DFT results

| compound | symmetry | case | functional | result |
|---|---|---|---|---|
| Bi1 Cu1 Sn1 | P6₃mc | at 4 GPa | DFT-PBEsol | density of states within about 0.2 eV of the Fermi level 0.424 states/eV per atom |
| ordered Sr₀.₅Ca₀.₅F₂ | R3̄m | - | DFT (r2SCAN) | lattice constant a 3.984 Å; lattice constant c 19.45 Å; density 3.795 g/cm³; mean distance to the nearest neighbour 2.389 Å |